Simulation summary

Compound & Space group & System & Method & Remark & Result \\
\hline
Ir1 Ni5(100) & C2/m & 15.0 Å thick film & hybrid DFT (HSE06) & doubtful: the cells may be in different spin or electronic states, so their differences needn't come from the stated change & density of electronic states g(E) within roughly 0.2 eV on either side of the Fermi level 0.188 states/eV per atom; spin polarisation in the vicinity of the Fermi level 21.79 %; maximum site-projected spin moment 1.246 Bohr magnetons \\
Pt2 Sc1 Zn1 & P4/mmm & - & v2-sregTM & - & density of electronic states g(E) within roughly 0.4 eV on either side of the Fermi level 0.271 states/eV per atom \\
ordered Zr$_{0.5}$Ti$_{1.5}$Ge & I4mm & neutral N in an interstitial position, 30-atom supercell, referenced to the pure elements & hybrid DFT (HSE06) & doubtful: it includes the strain energy of another functional's geometry & energy of formation -0.9 eV \\
Al1 Pd2 Sc4 & R-3m & neutral native Al interstitial, supercell of 28 atoms & hybrid DFT (HSE06) & - & density of electronic states g(E) within roughly 0.4 eV on either side of the Fermi level 0.479 states/eV per atom \\
NbSi3C4 & Pm & P substituting for C (site 1 of 8), 1 in 16 & PET-OMat-S (machine-learned potential) & - & ΔE$_{sub}$ 1.2 eV \\
Ag1 Cu1 P1 S4 & I-4 & neutral S antisite on the Ag site, supercell of 35 atoms & DFT-PBEsol & - & density of electronic states g(E) within roughly 0.4 eV on either side of the Fermi level 0.503 states/eV per atom \\
NaInAs & P-1 & - & DFT (r2SCAN) & - & volume per atom 27 Å3/atom \\
Hg1 Li2 Se4 Si1(100) & I-42m & 8.6 Å thick film & HSE12 & - & theoretical direct gap E$_g$,dir 1.769 eV \\